DFT results

When the gas-phase dissociative electron attachment e⁻ + AsH(iPr) → As(iPr)⁻ + H is calculated with PBE0-D3(BJ)//ωB97X-D3(BJ) (remark: not checked against measurements), the thermochemical onset at 0 K is 2.04 eV.

We ran PBE0-D3(BJ)//ωB97X-D3(BJ) on the gas-phase DEA channel AsCl2(SH) + e⁻ → AsCl2 + SH⁻ (remark: not checked against measurements) and found that its thermochemical onset at 0 K is 0.30 eV.

When dissociative electron ionisation of an isolated SO2Br molecule giving neutral SO2, Br⁺ and 2 outgoing electrons is calculated with B2GP-PLYP-D3(BJ)//ωB97X-D3(BJ) (remark: not checked against measurements), the thermochemical onset at 0 K is 11.65 eV.

When the loss of Br⁻ from SnBrI2 on gas-phase electron attachment to leave neutral SnI2 is calculated with B2GP-PLYP-D3(BJ)//ωB97X-D3(BJ) (remark: not checked against measurements), the thermochemical onset at 0 K is -1.68 eV.

When the gas-phase dissociative ionization e⁻ + IrMeCl → IrMe + Cl⁺ + 2 e⁻ is calculated with PBE0-D3(BJ)//ωB97X-D3(BJ) (remark: not checked against measurements; a ground state's spin is unsure), the thermochemical onset at 0 K is 16.38 eV.

When the gas-phase ion-pair formation e⁻ + Ti(tBu)Cl3 → Ti(tBu)Cl2⁺ + Cl⁻ + e⁻ is calculated with r2SCAN-D4//ωB97X-D3(BJ) (remark: not checked against measurements), the thermochemical onset at 0 K is 7.82 eV.

We ran r2SCAN-D4//ωB97X-D3(BJ) on the gas-phase dissociative electron attachment e⁻ + Ta(SH)3 → Ta(SH)2⁻ + SH (remark: not checked against measurements; a ground state's spin is unsure; the neutral has a lower form) and found that its thermochemical onset at 0 K is 2.78 eV.

We ran CCSD(T)//ωB97X-D3(BJ) on the gas-phase dissociative electron attachment e⁻ + PhNHMe → C6H6N (SMILES [NH]c1ccccc1) + CH3⁻ (parent molecule: N-methylaniline) (remark: not checked against measurements) and found that its thermochemical onset at 0 K is 3.01 eV.

We ran B2GP-PLYP-D3(BJ)//ωB97X-D3(BJ) on the electron-induced heterolytic cleavage SiF3I → SiF3⁺ + I⁻ in the gas phase (remark: not checked against measurements) and found that its thermochemical onset at 0 K is 9.53 eV.

When dissociative electron ionisation of an isolated FeH2 molecule giving neutral FeH, H⁺ and 2 outgoing electrons is calculated with PBE0-D3(BJ)//ωB97X-D3(BJ) (remark: not checked against measurements), the thermochemical onset at 0 K is 16.40 eV.

We ran B2GP-PLYP-D3(BJ)//ωB97X-D3(BJ) on gas-phase negative ion formation via e⁻ + PbO2 → PbO⁻ + O (remark: not checked against measurements) and found that its thermochemical onset at 0 K is 0.83 eV.

When the gas-phase ion-pair formation e⁻ + Ge(allyl)Cl3 → Ge(allyl)Cl2⁺ + Cl⁻ + e⁻ is calculated with r2SCAN-D4//ωB97X-D3(BJ) (remark: not checked against measurements), the thermochemical onset at 0 K is 7.88 eV.

When the gas-phase dissociative electron attachment e⁻ + SiH2F2 → SiHF2⁻ + H is calculated with PBE0-D3(BJ)//ωB97X-D3(BJ) (remark: not checked against measurements), the thermochemical onset at 0 K is 2.25 eV.

When the gas-phase dissociative electron attachment e⁻ + HfEtCl → HfCl + C2H5⁻ is calculated with CCSD(T)//ωB97X-D3(BJ) (remark: not checked against measurements; the spin-orbit correction may lower a closed shell slightly too much), the thermochemical onset at 0 K is 3.15 eV.

We ran ωB97M-V//ωB97X-D3(BJ) on the gas-phase dissociative ionization e⁻ + InHEt2 → InHEt + C2H5⁺ + 2 e⁻ (remark: not checked against measurements) and found that its thermochemical onset at 0 K is 10.47 eV.

When the gas-phase dissociative electron attachment e⁻ + H2CS → CH2 + S⁻ is calculated with ωB97M-V//ωB97X-D3(BJ) (remark: not checked against measurements), the thermochemical onset at 0 K is 3.53 eV.

We ran ωB97M-V//ωB97X-D3(BJ) on the gas-phase dissociative electron attachment e⁻ + Si(NMe2)3(OMe) → Si(NMe2)3 + OCH3⁻ (remark: not checked against measurements) and found that its thermochemical onset at 0 K is 3.77 eV.

When the gas-phase dissociative electron attachment e⁻ + OiPr → Me2CO + H⁻ (parent molecule: isopropoxyl radical) is calculated with B2GP-PLYP-D3(BJ)//ωB97X-D3(BJ) (remark: not checked against measurements), the thermochemical onset at 0 K is -0.14 eV.

When gas-phase I⁺ formation via e⁻ + InI → In + I⁺ + 2e⁻ is calculated with CCSD(T)//ωB97X-D3(BJ) (remark: not checked against measurements), the thermochemical onset at 0 K is 13.39 eV.

When the gas-phase dissociative ionization e⁻ + Rh(EtCp)(cod) → Rh(EtCp) + cod⁺ + 2 e⁻ (cod: 1,5-cyclooctadiene) is calculated with r2SCAN-D4//ωB97X-D3(BJ) (remark: not checked against measurements), the thermochemical onset at 0 K is 12.22 eV.

We ran PBE0-D3(BJ)//ωB97X-D3(BJ) on the gas-phase ion-pair formation e⁻ + MoMeF3 → MoF3⁻ + CH3⁺ + e⁻ (remark: not checked against measurements; a ground state's spin is unsure) and found that its thermochemical onset at 0 K is 11.05 eV.

When the gas-phase dissociative electron attachment e⁻ + Hf(vinyl)(OMe)3 → Hf(OMe)3⁻ + C2H3 is calculated with B2GP-PLYP-D3(BJ)//ωB97X-D3(BJ) (remark: not checked against measurements), the thermochemical onset at 0 K is 3.41 eV.

We ran ωB97M-V//ωB97X-D3(BJ) on the gas-phase dissociative electron attachment e⁻ + TeO(OH) → TeO⁻ + OH (remark: not checked against measurements) and found that its thermochemical onset at 0 K is 0.99 eV.

We ran B2GP-PLYP-D3(BJ)//ωB97X-D3(BJ) on the gas-phase ion-pair formation e⁻ + SiCl3(NMe2) → SiCl2(NMe2)⁺ + Cl⁻ + e⁻ (remark: not checked against measurements) and found that its thermochemical onset at 0 K is 7.74 eV.

When the gas-phase dissociative ionization e⁻ + NbO(OH)2 → Nb(OH)2 + O⁺ + 2 e⁻ is calculated with PBE0-D3(BJ)//ωB97X-D3(BJ) (remark: not checked against measurements), the thermochemical onset at 0 K is 20.90 eV.

We ran B2GP-PLYP-D3(BJ)//ωB97X-D3(BJ) on the gas-phase ion-pair formation e⁻ + SnHF2 → SnHF⁺ + F⁻ + e⁻ (remark: not checked against measurements) and found that its thermochemical onset at 0 K is 9.43 eV.

We ran PBE0-D3(BJ)//ωB97X-D3(BJ) on the gas-phase dissociative electron attachment e⁻ + Pt(OAc)2 → Pt(OAc) + OAc⁻ (remark: not checked against measurements) and found that its thermochemical onset at 0 K is 1.65 eV.

When the gas-phase dissociative ionization e⁻ + YMe2(OH) → YMe(OH) + CH3⁺ + 2 e⁻ is calculated with B2GP-PLYP-D3(BJ)//ωB97X-D3(BJ) (remark: not checked against measurements), the thermochemical onset at 0 K is 12.45 eV.

We ran ωB97M-V//ωB97X-D3(BJ) on the gas-phase dissociative electron attachment e⁻ + Ta(NtBu)Br2 → Ta(NtBu)Br + Br⁻ (remark: not checked against measurements; a ground state's spin is unsure; spin-contaminated) and found that its thermochemical onset at 0 K is 1.31 eV.

We ran r2SCAN-D4//ωB97X-D3(BJ) on the gas-phase dissociative ionization e⁻ + BH2(OtBu) → BH(OtBu) + H⁺ + 2 e⁻ (remark: not checked against measurements) and found that its thermochemical onset at 0 K is 17.76 eV.

We ran B2GP-PLYP-D3(BJ)//ωB97X-D3(BJ) on the gas-phase dissociative ionization e⁻ + HfCpMe3 → HfMe3⁺ + Cp + 2 e⁻ (remark: not checked against measurements) and found that its thermochemical onset at 0 K is 11.07 eV.

When the gas-phase dissociative electron attachment e⁻ + BCl2(OSiMe3) → BCl2 + OSiMe3⁻ is calculated with ωB97M-V//ωB97X-D3(BJ) (remark: not checked against measurements), the thermochemical onset at 0 K is 3.68 eV.